Computed values

With LAK on r²SCAN geometries, we obtain for an O atom (bonded to 1 In, 1 Ga and 1 Zn; 3.43 Å from the defect) at an O vacancy (charge 0; the missing O was bonded to 3 In; nearest metals In at 1.7 Å, In at 1.8 Å, In at 2.1 Å, Zn at 3.1 Å and In at 3.2 Å) in InGaZnO$_{4}$ in the amorphous phase (remark: such values missed their lab check; a learned potential made the glass) a quadrupole coupling C_Q of ¹⁷O of 4.44 MHz. With LAK on r²SCAN geometries, we obtain for an O atom (bonded to 4 In; to 3 In without the defect; 3.94 Å from the defect) at an O vacancy holding one H (charge +1; as H on metal; the missing O was bonded to 4 In; nearest metals In at 2.1 Å, In at 2.2 Å, In at 2.3 Å, In at 3.0 Å and Ga at 3.3 Å) in amorphous oxide of In and Ga in the atomic ratio 3:1 (remark: such values missed their lab check; a learned potential made the glass) a quadrupole coupling C_Q of ¹⁷O of 3.03 MHz. With r²SCAN, we obtain for an O atom (bonded to 3 In and 1 Zn; 2.78 Å from the defect) at an O vacancy holding two H (charge +2; as one H on metal and a hydroxyl; the missing O was bonded to 1 In and 3 Zn; nearest metals In at 2.0 Å, Zn at 2.1 Å, Zn at 2.3 Å, Zn at 2.8 Å and Zn at 3.1 Å) in amorphous In-Ga-Zn oxide (In:Ga:Zn = 3:1:1) (remark: such values missed their lab check; a learned potential made the glass) a quadrupole coupling C_Q of ¹⁷O of 2.47 MHz and a field-gradient asymmetry η of 0.57. With HSE06 on r²SCAN geometries, we obtain for an O atom (bonded to 2 In and 1 Ga; 3.38 Å from the defect) at interstitial H (charge +1; as a hydroxyl; nearest metals Ga at 2.5 Å, Ga at 2.6 Å, In at 2.9 Å, In at 3.3 Å and Zn at 3.5 Å) in amorphous In-Ga-Zn oxide (In:Ga:Zn = 1:3:2) (remark: such values missed their lab check; a learned potential made the glass) a quadrupole coupling C_Q of ¹⁷O of 5.05 MHz.